Computed values

compound & system & method & remark & ΔE$_{rxn}$ (separated reactants → adsorbed products) [eV] \\
\hline
bare Ru(0001) & reaction Ta(NMe2)5 → Ta(NMe2)4* + NMe2* (Ta(NMe2)5 = pentakis(dimethylamido)tantalum) at a full inhibitor layer of aniline (bound by aniline → C6H6N* + ½ H2; 1.9 per nm²), less one molecule per cell,, 1.57 nm² cell & optB88-vdW//r²SCAN+rVV10 & not checked against measurements & -1.13 \\